First-principles data

A Ga atom (bonded to 6 O at 1.87 to 2.15 Å) in amorphous In-Ga mixed oxide with a molar In-to-Ga ratio of 2:1 (undefected host, quenched structure no. 4) was studied in r²SCAN with semicore states (remark: such values missed their lab check; a learned potential made the glass), where its ⁷¹Ga quadrupolar coupling constant C_Q equals -13.8 MHz.
A Ga atom (bonded to 4 O; 3.36 Å from the defect) at an O vacancy holding one H (charge +1; as H on metal; the missing O was bonded to 2 Ga and 1 Zn; nearest metals Ga at 2.1 Å, Zn at 2.4 Å, Ga at 2.5 Å, Ga at 2.6 Å and Zn at 3.2 Å) in amorphous Ga-Zn mixed oxide with a molar Ga-to-Zn ratio of 2:1 was studied in HSE06 on r²SCAN geometries (remark: such values missed their lab check; a learned potential made the glass), where its ⁷¹Ga quadrupolar coupling constant C_Q equals -14.9 MHz.
Within HSE06 on r²SCAN geometries, a Ga atom (bonded to 4 O; 3.95 Å from the defect) at interstitial H (charge +1; as a hydroxyl; nearest metals Ga at 2.4 Å, Ga at 2.4 Å, Ga at 2.5 Å, Ga at 2.9 Å and Zn at 3.1 Å) in amorphous Ga-Zn mixed oxide with a molar Ga-to-Zn ratio of 5:1 (remark: such values missed their lab check; a learned potential made the glass) is found to have a ⁷¹Ga quadrupolar coupling constant C_Q of -21.5 MHz.
Within LAK on r²SCAN geometries, a Ga atom (bonded to 4 O at 1.79 to 1.95 Å) in non-crystalline In–Ga–Zn oxide with [In]:[Ga]:[Zn] = 1:2:1 (undefected host, quenched structure no. 6) (remark: such values missed their lab check; a learned potential made the glass) is found to have a ⁷¹Ga quadrupolar coupling constant C_Q of -23.8 MHz.
Within r2SCAN meta-GGA, a Ga atom (bonded to 4 O; 3.24 Å from the defect) at interstitial H (charge +1; as a hydroxyl; nearest metals Zn at 2.3 Å, Zn at 2.5 Å, Zn at 2.8 Å, Ga at 3.1 Å and Zn at 3.1 Å) in non-crystalline In–Ga–Zn oxide with [In]:[Ga]:[Zn] = 3:1:2 (remark: such values missed their lab check; a learned potential made the glass) is found to have a ⁷¹Ga quadrupolar coupling constant C_Q of 22.3 MHz and an EFG asymmetry parameter η of 0.33.
A Ga atom (bonded to 4 O at 1.84 to 1.85 Å) in amorphous In-Ga-Zn oxide (In:Ga:Zn = 5:1:6) (defect-free, quenched sample 7) was studied in r²SCAN with semicore states (remark: such values missed their lab check; a learned potential made the glass), where its ⁷¹Ga quadrupolar coupling constant C_Q equals 15.0 MHz.
Within LAK on r²SCAN geometries, a Ga atom (bonded to 4 O; 3.23 Å from the defect) at interstitial H (charge -1; as a hydroxyl; nearest metals Zn at 2.4 Å, Zn at 2.5 Å, Zn at 2.6 Å, Zn at 2.6 Å and Ga at 3.2 Å) in amorphous Ga-Zn mixed oxide with a molar Ga-to-Zn ratio of 1:2 (remark: such values missed their lab check; a learned potential made the glass; metals trap two of the electrons, and in HSE06 such forms are almost never as stable as charge +1; includes a lasting rearrangement of the glass; the sign means little, as η is near 1) is found to have a ⁷¹Ga quadrupolar coupling constant C_Q of -12.1 MHz.
A Ga atom (with a share of the trapped electrons; neighbours O at 1.92, 1.93 and 1.94 Å; nearest metal Zn at 2.56 Å; 1.55 Å from the defect) at an O vacancy (charge 0; the missing O was bonded to 2 Ga and 2 Zn; nearest metals Zn at 1.5 Å, Ga at 1.5 Å, Zn at 2.3 Å, Ga at 2.3 Å and Ga at 3.5 Å) in non-crystalline In–Ga–Zn oxide with [In]:[Ga]:[Zn] = 1:3:2 was studied in LAK on r²SCAN geometries (remark: such values missed their lab check; a learned potential made the glass), where its ⁷¹Ga quadrupolar coupling constant C_Q equals -18.5 MHz and its EFG asymmetry parameter η equals 0.72.
Within LAK on r²SCAN geometries, a Ga atom (bonded to 4 O; 3.69 Å from the defect) at an O vacancy (charge 0; the missing O was bonded to 3 Ga; nearest metals Ga at 1.4 Å, Ga at 1.7 Å, Ga at 2.8 Å, Ga at 3.1 Å and Ga at 3.3 Å) in amorphous In-Ga mixed oxide with a molar In-to-Ga ratio of 1:5 (remark: such values missed their lab check; a learned potential made the glass; includes a lasting rearrangement of the glass) is found to have a ⁷¹Ga quadrupolar coupling constant C_Q of 13.9 MHz.
A Ga atom (bonded to 5 O; to 4 O without the defect; 3.94 Å from the defect) at an O vacancy holding one H (charge +1; as H on metal; the missing O was bonded to 2 In and 2 Ga; nearest metals Ga at 1.9 Å, In at 2.1 Å, In at 2.3 Å, Ga at 2.5 Å and Ga at 3.7 Å) in amorphous In-Ga mixed oxide with a molar In-to-Ga ratio of 1:2 was studied in LAK on r²SCAN geometries (remark: such values missed their lab check; a learned potential made the glass; the structure isn't a minimum in HSE06), where its ⁷¹Ga quadrupolar coupling constant C_Q equals -22.4 MHz.
A Ga atom (bonded to 4 O; 3.94 Å from the defect) at interstitial H (charge -1; as a hydroxyl; nearest metals Ga at 2.4 Å, Ga at 2.5 Å, Ga at 2.7 Å, Ga at 2.9 Å and Ga at 3.2 Å) in glassy Ga2O3 was studied in LAK on r²SCAN geometries (remark: such values missed their lab check; a learned potential made the glass; metals trap two of the electrons; includes a lasting rearrangement of the glass), where its ⁷¹Ga quadrupolar coupling constant C_Q equals 27.4 MHz.
A Ga atom (bonded to 5 O at 1.85 to 2.32 Å) in non-crystalline In–Ga–Zn oxide with [In]:[Ga]:[Zn] = 2:3:1 (undefected host, quenched structure no. 4) was studied in LAK on r²SCAN geometries (remark: such values missed their lab check; a learned potential made the glass), where its ⁷¹Ga quadrupolar coupling constant C_Q equals 21.5 MHz.
Within LAK on r²SCAN geometries, a Ga atom (bonded to 4 O; 3.40 Å from the defect) at interstitial H (charge -1; as H on metal; nearest metals Zn at 1.6 Å, Zn at 1.8 Å, Ga at 3.1 Å, Ga at 3.1 Å and Zn at 3.3 Å) in amorphous Ga-Zn oxide (Ga:Zn = 1:1) (remark: such values missed their lab check; a learned potential made the glass; usually not the lowest form at this charge) is found to have a ⁷¹Ga quadrupolar coupling constant C_Q of 21.0 MHz.
Within HSE06 on r²SCAN geometries, a Ga atom (bonded to 4 O; 3.29 Å from the defect) at an O vacancy (charge 0; the missing O was bonded to 3 Ga; nearest metals Ga at 1.5 Å, Ga at 1.7 Å, Ga at 2.5 Å, Ga at 3.3 Å and Ga at 3.5 Å) in amorphous In-Ga-Zn oxide (In:Ga:Zn = 1:4:1) (remark: such values missed their lab check; a learned potential made the glass) is found to have a ⁷¹Ga quadrupolar coupling constant C_Q of 24.9 MHz.
A Ga atom (bonded to 4 O; to 5 O without the defect; 3.62 Å from the defect) at interstitial H (charge -1; as H on metal; nearest metals Ga at 1.7 Å, Zn at 1.7 Å, Ga at 2.4 Å, In at 2.9 Å and In at 2.9 Å) in non-crystalline In–Ga–Zn oxide with [In]:[Ga]:[Zn] = 3:2:1 was studied in LAK on r²SCAN geometries (remark: such values missed their lab check; a learned potential made the glass; usually not the lowest form at this charge), where its ⁷¹Ga quadrupolar coupling constant C_Q equals 12.4 MHz.
A Ga atom (bonded to 5 O; to 6 O without the defect; 3.30 Å from the defect) at interstitial H (charge +1; as a hydroxyl; nearest metals Ga at 2.3 Å, Ga at 2.5 Å, In at 2.7 Å, In at 2.8 Å and Ga at 3.3 Å) in amorphous In-Ga oxide (In:Ga = 1:1) was studied in r2SCAN meta-GGA (remark: such values missed their lab check; a learned potential made the glass; includes a lasting rearrangement of the glass; the sign means little, as η is near 1), where its ⁷¹Ga quadrupolar coupling constant C_Q equals -20.3 MHz and its EFG asymmetry parameter η equals 0.99.
Within LAK on r²SCAN geometries, a Ga atom (bonded to 4 O; 3.55 Å from the defect) at an O vacancy (charge +2; the missing O was bonded to 2 Ga and 1 Zn; nearest metals Zn at 2.3 Å, Ga at 2.9 Å, Ga at 2.9 Å, Zn at 3.0 Å and Zn at 3.2 Å) in amorphous Ga-Zn mixed oxide with a molar Ga-to-Zn ratio of 1:5 (remark: such values missed their lab check; a learned potential made the glass; includes a lasting rearrangement of the glass) is found to have a ⁷¹Ga quadrupolar coupling constant C_Q of 11.9 MHz.
A Ga atom (bonded to 5 O; to 4 O without the defect; 2.41 Å from the defect) at interstitial H (charge +1; as a hydroxyl; nearest metals Ga at 2.4 Å, Zn at 2.6 Å, In at 2.7 Å, Ga at 3.2 Å and Zn at 3.3 Å) in amorphous InGaZnO4 of low density (4.75 g/cm³) was studied in LAK on r²SCAN geometries (remark: such values missed their lab check; a learned potential made the glass; includes a lasting rearrangement of the glass), where its ⁷¹Ga quadrupolar coupling constant C_Q equals -30.0 MHz.
Within r2SCAN meta-GGA, a Ga atom (bonded to 4 O; 3.47 Å from the defect) at an O vacancy holding one H (charge +1; as H on metal; the missing O was bonded to 2 Ga and 1 Zn; nearest metals Ga at 1.7 Å, Zn at 2.1 Å, Ga at 2.4 Å, Zn at 3.5 Å and Zn at 3.6 Å) in non-crystalline In–Ga–Zn oxide with [In]:[Ga]:[Zn] = 1:1:2 (remark: such values missed their lab check; a learned potential made the glass) is found to have a ⁷¹Ga quadrupolar coupling constant C_Q of 12.7 MHz and an EFG asymmetry parameter η of 0.79.
A Ga atom (bonded to 4 O at 1.83 to 1.87 Å) in amorphous In-Ga mixed oxide with a molar In-to-Ga ratio of 3:1 (undefected host, quenched structure no. 5) was studied in r²SCAN with semicore states (remark: such values missed their lab check; a learned potential made the glass), where its ⁷¹Ga quadrupolar coupling constant C_Q equals 13.1 MHz.